{"compound": "Zr3GeO8", "space_group": "Pmmm", "system": "+3% uniaxial strain along [010]", "method": "PET-MAD-S 1.6+D3(BJ) (machine-learned potential)", "total energy per atom referenced to zero strain [meV per atom]": 11.58, "uniaxial normal stress (compression negative) [GPa]": 10.07}